We ran r2SCAN on TaSi$_3$C$_4$ [P3m1, No. 156] (+0.8% uniaxial strain along [0001]) and found that its computed band gap is 0.00 eV.
When AlB$_5$N$_4$P$_2$ [Amm2, No. 38] (at 4.5 GPa) is calculated with PBE+D3(BJ), the lattice constant a is 5.936 Å, the lattice constant b is 2.795 Å, the lattice constant c is 14.99 Å, the density is 2.658 g/cm³, the mean distance to the nearest neighbour is 1.561 Å and the mean distance from the Al site to its 3 nearest neighbours is 1.837 Å.
We ran rev-vdW-DF2 on WMoS$_2$Se$_2$ [P-6m2, No. 187] (+3% biaxial strain in the (0001) plane, other dimensions held) and found that its energy relative to the unstrained cell is 25.87 meV/atom and its mean in-plane stress, positive in tension is 6.672 GPa.
When Pb$_5$Se$_2$Te$_3$ [C2/m, No. 12] is calculated with LDA, the volume is 30.1 Å³ per atom.
We ran MACE-MPA-0 (machine-learned potential) on lanthanum scandate [P3m1, No. 156] and found that its elastic constant C11 is 152.2 GPa, its elastic constant C12 is 132.8 GPa, its elastic constant C13 is 62.10 GPa, its elastic constant C33 is 117.6 GPa and its elastic constant C44 is 45.14 GPa.
We ran PBE+D3(BJ) on VSnTe$_4$ [P3m1, No. 156] (spins ferromagnetic) and found that its lattice constant a is 3.940 Å, its lattice constant c is 12.35 Å, its density is 6.804 g/cm³ and its mean distance to the nearest neighbour is 2.832 Å.
When LiY$_3$Pd$_2$Mg$_2$ [R-3m, No. 166] is calculated with PET-OMat-S (machine-learned potential) (remark: without LO-TO splitting), the top optical phonon is 368 cm⁻¹.
We ran TPSS on Ti$_3$Ta$_3$Al$_2$C$_4$ [P3m1, No. 156] and found that its density of states within about 0.4 eV of the Fermi level is 0.313 states/eV per atom.
When In$_2$AlNSb$_2$ [P3m1, No. 156] (at 2 GPa) is calculated with PBEsol, the volume is 24.7 Å³ per atom.
We ran rev-vdW-DF2 on VRuNiSi [I-4m2, No. 119] (at 16 GPa) and found that its computed band gap is 0.00 eV.
When CdSnPAs [R3m, No. 160] is calculated with PBE+D3, the volume is 27.7 Å³ per atom.
We ran revPBE on HfRuP [P-62m] and found that its volume is 15.2 Å³ per atom.
When Re$_2$S$_4$Cl$_5$ [P1, No. 1] is calculated with rev-vdW-DF2 (remark: doubtful), the hole mass (harmonic mean over directions) is 3.864 m_e.
We ran PBEsol+D3 on Mg$_4$S$_3$Te [P3m1, No. 156] and found that its elastic constant C13 is 39.87 GPa, its elastic constant C33 is 74.62 GPa, its elastic constant C44 is 11.63 GPa, its Poisson's ratio (Hill average) is 0.376, its longitudinal speed of sound in a polycrystal is 5.184 km/s and its transverse speed of sound in a polycrystal is 2.311 km/s.
We ran LDA on BaVSe$_3$ [P6$_3$/mmc, No. 194] (spins alternating (0001) planes) and found that its density of states within about 0.2 eV of the Fermi level is 0.906 states/eV per atom and its largest spin moment on one atom is 0.645 μB.
When CuZn$_4$O$_5$ [R3m, No. 160] is calculated with PBE, the density is 5.485 g/cm³, the mean distance to the nearest neighbour is 1.990 Å, the lattice constant a is 3.263 Å, the lattice constant c is 39.91 Å and the mean distance from the Cu site to its 4 nearest neighbours is 1.989 Å.
We ran PET-OMAD-S (machine-learned potential) on ScCu2InO4 [C2/m] (-2% biaxial strain in the (001) plane) and found that its volume is 12.9 Å³ per atom.
We ran PBEsol on HfGeSi2O8 [Imm2] (-1% biaxial strain in the (001) plane) and found that its mean electron mass is 0.38 electron masses.
When IrCo$_3$GeSi$_3$ [R3, No. 146] (at 2.5 GPa) is calculated with PBE, the volume is 11.9 Å³ per atom.
We ran PET-OMat-S (machine-learned potential) on TaSi3C2Ge2 [P3m1] (at 15 GPa) and found that its volume is 13.2 Å³ per atom.
When Sn2Si5 [Imma] is calculated with PET-OMat-S (machine-learned potential) (remark: without LO-TO splitting), the top optical phonon is 496 cm⁻¹.
When InGa3Al2N6 [Cm] (+0.75% biaxial strain in the (001) plane) is calculated with PBE, the hole mass (harmonic mean over directions) is 0.564 m_e, the energy relative to the unstrained cell is 1.481 meV/atom and the mean in-plane stress, positive in tension is 2.733 GPa.
We ran PBEsol on In$_3$AlGa$_2$N$_6$ [P31m, No. 157] (-3% uniaxial strain along [0001]) and found that its lattice constant a is 5.831 Å, its lattice constant c is 5.317 Å, its density is 6.310 g/cm³, its mean distance to the nearest neighbour is 1.957 Å, its shortest distance from Ga to its first shell of neighbours is 1.907 Å and its longest distance from Ga to its first shell of neighbours is 2.034 Å.
We ran rev-vdW-DF2 on zinc silicon nitride [P-6m2, No. 187] (at 3 GPa) and found that its density of states within about 0.2 eV of the Fermi level is 0.399 states/eV per atom and its mean Fermi velocity is 3.526 10⁵ m/s.